{"formula": "ordered Cd0.25Zn0.75Se0.125S0.625Te0.25", "sg": "Cmm2", "case": "biaxial ε∥ = -1%, (001) plane", "xc": "PBE", "a-axis lattice constant [Å]": 8.084, "lattice parameter b [Å]": 8.109, "unit cell dimension c [Å]": 11.73, "mass density [g cm⁻³]": 4.802, "mean nearest-neighbor separation [Å]": 2.447, "shortest Cd nearest-neighbour distance [Å]": 2.563}
{"formula": "Zr2SSe3", "case": "sheet, on the lattice of Mo2SSe3", "xc": "PBEsol", "remark": "doubtful", "electronic density of states near the Fermi level (within about 0.2 eV) [states/eV per atom]": 0.545}
{"formula": "Al2LaO6Y", "sg": "R32", "case": "uniaxially strained by -1.2% along [0001]", "xc": "LAK", "calculated band gap [eV]": 5.36}
{"formula": "MoTa", "sg": "Cmmm", "case": "lattice parameters set to WMo values", "xc": "PBE", "lowest optical phonon frequency at Γ (imaginary shown as negative) [cm^-1]": 167.7}
{"formula": "zincblende magnesium oxide", "observed": "MgO (magnesia, Fm-3m): band gap = 7.8 eV", "xc": "WC", "calculated direct band gap [eV]": 3.348}
{"formula": "HfGe2TiO8", "sg": "C2/m", "xc": "PBEsol", "mean distance between the germanium site and the 6 closest atoms [Å]": 1.920}
{"formula": "alpha-quartz silica", "case": "biaxial ε∥ = -1%, (0001) plane", "xc": "non-SCC DFTB (tight binding)", "strain energy [meV per atom]": 0.597, "avg. in-plane stress (+ = tension) [GPa]": -0.795}
{"formula": "Mo6Te8Tl", "sg": "R-3", "xc": "PET-OMat-S (machine-learned potential)", "lowest optical phonon frequency at Γ (imaginary shown as negative) [cm^-1]": 31.33}
{"formula": "ordered CrSe0.5Te0.5", "sg": "Amm2", "xc": "LDA", "electronic density of states near the Fermi level (within about 0.4 eV) [states/eV per atom]": 0.666, "largest local spin magnetic moment μ_spin [Bohr magnetons]": 3.641}
{"formula": "CdCoS2Sb2", "sg": "Pm", "case": "biaxial ε∥ = -1%, (001) plane", "xc": "PET-OMat-S (machine-learned potential)", "average volume per atom [Å³/atom]": 20.9}
{"formula": "Pd9Re", "sg": "P-6m2", "xc": "PET-OMat-S (machine-learned potential)", "ΔEf [eV per atom]": 0.02}
{"formula": "Mo2N3V", "sg": "P-3m1", "case": "at 1.5 GPa", "xc": "WC", "electronic density of states near the Fermi level (within about 0.2 eV) [states/eV per atom]": 0.683}
{"formula": "HgCl", "sg": "I4/mmm", "case": "on the lattice of HgBr", "xc": "r2SCAN+D3(BJ)", "calculated direct band gap [eV]": 3.334}
{"formula": "AsIn3P2", "sg": "C222", "xc": "LDA", "remark": "doubtful: it includes the strain energy of another functional's geometry", "ΔEf [eV per atom]": -0.18}
{"formula": "LaNaO6Zr2", "sg": "P4/mmm", "xc": "SevenNet-l3i5 (machine-learned potential)", "ΔEf [eV per atom]": -3.09}
{"formula": "MgCd2S2Se", "sg": "P3m1", "xc": "HSE06@PBE", "calculated band gap [eV]": 1.95}